{"formula": "isolated slab with 6 metal-atom layers built from bulk ferroelectric Pca21 ZrO₂ in the (100) orientation", "case": "polar axis c, 1×2 cell, bare, doped with 1 Ti for Zr per 51 Å² cell, dopants in the outermost cation layer", "xc": "r2SCAN+rVV10", "remark": "this method missed its lab check; includes the doped film's leaving its phase with the dopants in the middle", "segregation energy ΔE_seg with respect to the slab's middle layers (negative values favour segregation) [eV per Ti]": -0.389}
{"formula": "gas-phase reaction SiF2I2 → SiF2 + I2", "xc": "transition-state theory on CCSD(T)//PBE0-D3(BJ) with Lindemann falloff", "remark": "the same calculation in ωB97M-V missed its lab check on main-group rates", "log10 k (s⁻¹) at 300 °C in 100 Pa N₂": -16.8}
{"formula": "zinc-blende ZnSe", "case": "W interstitial defect, at the chemical-potential limit giving the lowest formation energy, Δμ(W) = 0 eV (elemental reference)", "xc": "r2SCAN with HSE06 band edges", "remark": "a lower state may be missing; an unsure finite-size correction; not checked against measurements", "E_f(q = +4, EF = E_VBM) [eV]": 3.00, "E_f(q = +3, EF = E_VBM) [eV]": 2.10}
{"formula": "a 4-atom In cluster on bare θ-TaN(0001), ending in Ta", "case": "lowest form found, unreacted with the surface", "xc": "PBEsol", "remark": "the same calculation in r2SCAN+rVV10 missed its lab check; a larger cell may hold a lower, longer shape", "Eb/n relative to isolated adatoms (positive = attractive) [eV]": 0.35, "energy required to detach a single atom from the cluster onto the bare surface as an isolated adatom [eV]": 0.47, "average energy per atom needed to remove all atoms of the cluster from the surface to vacuum as free atoms [eV]": 3.68, "E_2 + E_2 − EN (adsorbed clusters, N the total number of atoms) [eV]": 0.72}
{"formula": "4H-SiC", "sg": "P63mc", "case": "interstitial Mg, with the pure elements as reservoirs", "xc": "r2SCAN with HSE06 band edges", "remark": "a lower state may be missing; not checked against measurements", "formation energy with the Fermi level at midgap [eV]": 5.16, "stable charge state q at midgap EF [e]": 2}
{"formula": "pristine RuAl(110)", "case": "surface Ru atom (bonded to H, 6 Al and 4 Ru, and to C and Zn of the adsorbate; 0.2 Å above the adsorbate-free surface's top heavy atom; one of 2 alike) beside intact adsorbed ZnEt2, surface concentration Γ = 1.00 nm⁻²", "xc": "r2SCAN on r2SCAN+rVV10 geometries", "remark": "at best metastable, as a reacted form is lower", "atoms-in-molecules (AIM) charge on Ru in the ground state [e]": -1.46, "net Bader charge of the core-ionized ruthenium atom, core-hole charge included [e]": -1.33}
{"formula": "monoclinic gallium oxide", "case": "native O interstitial next to a native O interstitial, charge +1, spin 1/2, about C1 symmetry, nucleus: O with 1 O at 1.31 Å and 1 Ga at 2.02 Å, part of the defect and with the most spin", "xc": "PBEsol on HSE06 geometries", "remark": "this charge is never the stable one", "a_iso(¹⁷O) [MHz]": -23.4, "¹⁷O dipolar hyperfine coupling T (A∥ = a_iso + 2T) [MHz]": -77.0, "electric quadrupole interaction constant eQV_zz/h of O-17 [MHz]": 13.3, "Voronoi spin population of the atom [electrons]": 0.440}
{"formula": "amorphous SiO₂ with a surface OH density of 4.1 nm⁻²", "case": "F atom (bonded to Si of the surface) of reacted BF3 (split into BF2 (on O) and F (on Si)), surface concentration Γ = 0.69 nm⁻²", "xc": "HSE06 ΔSCF on r2SCAN+rVV10 geometries", "remark": "its lab check passed, but had no case like this; one small patch, and a learned potential made the glass; the surface is metastable, as it has a lower form; other products may be lower", "BE(F 1s) relative to E_vac of the surface prior to adsorption (single-line experimental calibration) [eV]": 693.23}
{"formula": "amorphous multicomponent oxide with In, Ga and Zn cations in a mole ratio of 2:1:2", "case": "In atom (bonded to 5 O; to 6 O without the defect; 2.50 Å from the defect) at an O vacancy (charge 0; the missing O was bonded to 3 In and 1 Ga; nearest metals Ga at 1.8 Å, In at 2.0 Å, In at 2.4 Å, In at 2.5 Å and Ga at 3.5 Å)", "xc": "r2SCAN", "remark": "such values missed their lab check, which had only other elements; a learned potential made the glass", "¹¹⁵In nuclear quadrupole coupling constant (C_Q) [MHz]": -185, "quadrupole asymmetry parameter η": 0.82}
{"formula": "the gas-phase dissociation GaMe(dmae)⁻ → GaMe + dmae⁻", "case": "dmae: 2-dimethylaminoethoxo", "xc": "ωB97M-V//ωB97X-D3(BJ)", "remark": "not checked against measurements", "0 K dissociation energy [eV]": 1.94}
{"formula": "HI* + O* → OH* + I* on the mixed aluminum–scandium-terminated (111) surface of Al₃Sc", "xc": "harmonic transition-state theory on rev-vdW-DF2", "remark": "this method missed its lab check on barriers", "log₁₀(k1/s⁻¹), forward step, per site with θ = 1 for each adsorbed reactant, T = 200 °C": 10.2, "log₁₀(k1/s⁻¹), forward step, per site with θ = 1 for each adsorbed reactant, T = 300 °C": 10.4, "log₁₀(k1/s⁻¹), forward step, per site with θ = 1 for each adsorbed reactant, T = 400 °C": 10.6, "log10 of the reverse rate constant in s⁻¹ at 300 °C, per site at unit coverages": 5.6}
{"formula": "antipolar orthorhombic Hf₀.₅Zr₀.₅O₂ (Pbca) with 6.25 cat.% Y, 3.12 cat.% Ti and charge-compensating oxygen vacancies (1.56% of O sites)", "case": "cell and ions relaxed to zero stress, single Zr₁₅Hf₁₄Y₂TiO₆₃ SQS cell", "xc": "LDA", "remark": "not checked against measurements", "shortest axis of the pseudocubic unit cell [Å]": 4.993, "intermediate edge length of the pseudocubic cell [Å]": 5.018, "maximum pseudocubic lattice parameter [Å]": 5.201}
{"formula": "clean Mo(110) surface", "case": "reaction MoO2Cl2 → MoOCl2* + O* at a full inhibitor layer of 1-hexyne (bound by BuCCH → C6H9* + ½ H2; 5.9 per nm²), 1.54 nm² supercell, gas pressure 10 Pa", "xc": "transition-state theory on r2SCAN+rVV10", "remark": "not checked against measurements; from a constrained structure, not a true saddle; the inhibitors move aside, over an unknown barrier; the top may be a constrained point on the way into the layer; with estimated vibrations", "kB T² d ln k/dT for the reaction from the adsorbed state at 400 °C [eV]": 2.47, "log10 of the frequency factor for reaction of the adsorbed molecule in s⁻¹ at 400 °C": 12.2, "base-10 logarithm of the unimolecular rate constant from the adsorbed state in s⁻¹ at 400 °C": -6.3, "lg(k_rev/s⁻¹), T = 400 °C": -12.3, "log10 of the reaction probability per surface collision at 400 °C": -20.4}
{"formula": "melt-quenched amorphous InGaZnO₄ (quench rate 270 K/ps)", "case": "O atom (bonded to 1 In, 1 Ga and 1 Zn; 2.72 Å from the defect) at an O vacancy (charge +2; the missing O was bonded to 2 In and 2 Zn; nearest metals In at 2.4 Å, Zn at 2.4 Å, In at 2.4 Å, Zn at 2.5 Å and Zn at 3.2 Å)", "xc": "r2SCAN", "remark": "such values missed their lab check; a learned potential made the glass", "oxygen-17 quadrupolar coupling C_Q [MHz]": 4.66, "quadrupole asymmetry parameter η": 0.39}
{"formula": "B-doped layered hexagonal GaN (16.7% of cation sites, layers held flat)", "case": "cell and ions relaxed to zero stress, single Ga₄₀B₈N₄₈ SQS cell", "xc": "r2SCAN", "remark": "not checked against measurements", "lattice parameter a [Å]": 3.118, "c lattice parameter [Å]": 5.261}
{"formula": "gas-phase ligand-exchange reaction Nb(CH₃O)₅ + SiH₂Cl₂ → Nb(CH₃O)₄Cl + SiH₂ClOCH₃", "xc": "ωB97X-D3(BJ)", "TS entropy at 298 K and 1 bar relative to separated reactants (singlet pathway, step 2 of 2) [J/(mol K)]": -209.5, "ZPE(TS) − ΣZPE(separated reactants) for step 2 of 2 on the singlet path [kJ mol⁻¹]": 8.4}
{"formula": "rock-salt titanium nitride", "case": "diffusion of the Zn_{Ti}-V_{Ti} complex, path: the lowest for long-range travel", "xc": "RPBE", "remark": "a rival form or path lies close; not checked against measurements", "lowest principal value of the migration dipole tensor, P_saddle − ⟨P_ground⟩ with the ground state averaged over its orientations (positive when it dilates the lattice) [eV]": 4.5, "intermediate principal value of the saddle-point elastic dipole tensor relative to the orientation-averaged ground state (positive = expansive) [eV]": 10.1, "largest eigenvalue of ΔPij = Pij(saddle) − ⟨Pij(ground state)⟩ averaged over orientations (positive for lattice expansion) [eV]": 21.6}
{"formula": "CH₂CO* fragmentation step giving CH₂* + CO* on an Ru(10-15) slab", "xc": "harmonic transition-state theory on r2SCAN+rVV10//rev-vdW-DF2", "remark": "the same calculation in rev-vdW-DF2 missed its lab check on barriers; the saddle is mainly another motion than the bond's breaking", "base-10 logarithm of the forward reaction rate constant in s⁻¹ at 200 °C": 5.1, "base-10 logarithm of the forward reaction rate constant in s⁻¹ at 300 °C": 6.7, "base-10 logarithm of the forward reaction rate constant in s⁻¹ at 400 °C": 7.8, "log10 of the reverse rate constant in s⁻¹ at 300 °C, per site at unit coverages": -0.3, "log10 of the fraction of gas-phase collisions with the surface that lead to reaction at 300 °C": 0.0}
{"formula": "amorphous In-Ga oxide (In:Ga = 1:5)", "case": "Ga atom (with a share of the trapped electrons; neighbours O at 1.88, 1.97 and 2.02 Å; H at 1.71 Å; nearest metal In at 2.59 Å; 1.71 Å from the defect) at an O vacancy holding one H (charge -1; as H on metal; the missing O was bonded to 3 Ga; nearest metals Ga at 1.8 Å, Ga at 1.9 Å, Ga at 2.2 Å, Ga at 3.3 Å and Ga at 3.9 Å)", "xc": "r2SCAN", "remark": "such values missed their lab check; a learned potential made the glass; metals trap two of the electrons, and in HSE06 such forms are almost never as stable as charge +1", "⁷¹Ga C_Q [MHz]": 15.9, "quadrupole asymmetry parameter η": 0.65}
{"formula": "AlMe2Cl adsorbed on GaN(0001), with NH2 on three in four of the top Ga atoms and NH3 on the rest", "case": "coverage 0.95 per nm², intact", "xc": "HSE06-D3//r2SCAN+rVV10", "remark": "not checked against measurements; the slab has an unscreened polarization field; counts from the monomer, though the vapour can be largely dimers", "E_slab+ads − E_slab − E_ads,free [eV]": -1.46}
{"formula": "clean W(110) surface", "case": "MoCl5 adsorbed on a full inhibitor layer of tris(dimethylamino)(methyl)silane (bound by SiMe(NMe2)3 → SiC5H15N2* + C2H6N*; 1.3 per nm²), less one molecule per cell,, cell footprint 1.48 nm²", "xc": "transition-state theory on rev-vdW-DF2//r2SCAN+rVV10", "remark": "not checked against measurements; with estimated vibrations", "molecular desorption activation energy from the local Arrhenius slope at 400 °C [eV]": 6.31, "log10 of the molecular desorption rate constant in s⁻¹ at 250 °C": -42.1, "log10 of the molecular desorption rate constant in s⁻¹ at 400 °C": -28.6, "log10 of the molecular desorption rate constant in s⁻¹ at 550 °C": -20.0}
{"formula": "gaseous Mo(NMe2)2⁻", "case": "quartet, anion of: bis(dimethylamido)molybdenum", "xc": "ωB97X-D3(BJ)", "ZPE [eV]": 4.399}
{"formula": "β-phase Si₃N₄(0001) covered by 6.0 OH and 6.0 NH per nm²", "case": "reaction O-[C4H12NSi]* + Hf(NMe2)4 → O-Hf(NMe2)3* + [C4H12NSi]NMe2 (Hf(NMe2)4 = tetrakis(dimethylamido)hafnium) at a full inhibitor layer of bis(dimethylamino)dimethylsilane (bound by SiMe2(NMe2)2 + H* → SiC4H12N* + C2H7N; 2.0 per nm²), 1.50 nm² supercell, gas pressure 10 Pa", "xc": "transition-state theory on r2SCAN+rVV10", "remark": "not checked against measurements; from a constrained structure, not a true saddle; the slab has a lower form; with estimated vibrations", "log10 of the frequency factor for reaction of the adsorbed molecule in s⁻¹ at 250 °C": 12.4, "base-10 logarithm of the unimolecular rate constant from the adsorbed state in s⁻¹ at 250 °C": -20.4}
{"formula": "aqueous species V(NH₃)(H₂O)₅³⁺", "case": "octahedral triplet, two unpaired electrons", "xc": "B3LYP-D4/C-PCM with 12 explicit outer waters", "average V–NH3 bond length [Å]": 2.122, "mean V–O(aqua) distance [Å]": 2.028, "total number of HBs donated to the outer solvating waters": 11, "number of H-bonds accepted from outer-shell waters": 1}